First-principles data

## GaSe, sheet, +1% uniaxial strain along a shortest lattice vector
DFT (r2SCAN) results
conduction band minimum below the vacuum level: 3.66 eV

## CdI2-type magnesium bromide (P-3m1)
DFT (LDA) results
bulk modulus K: 25 GPa

## ordered HgSe0.5Te0.5 (R-3m)
DFT (LDA) results
E_form: -0.10 eV per atom

## BaSr2Nb3O9 (P4/mmm)
DFT (PBEsol) results
a: 4.040 Å
c: 12.12 Å
mass density: 6.175 g/cc
average nearest-neighbor distance: 2.178 Å
smallest first-neighbour distance of strontium: 2.815 Å
d_max from Sr to its first coordination shell: 2.857 Å

## RuH3 (R-3c)
DFT (r2SCAN) results
magnetic moment: 0.22 μ_B/atom

## Pb3Ge5 (Cm), on the lattice of Sn3Ge5
BLYP results
near-Fermi-level density of states (DOS, window half-width ≈ 0.2 eV): 0.505 states/eV per atom

## CoPt2NiAl4 (Amm2)
DFT (PBEsol) results
bulk modulus K: 181 GPa

## potassium tetrabromopalladate(II) (P4/mmm)
DFT (PBEsol) results
remark: doubtful
static relative permittivity: 5.8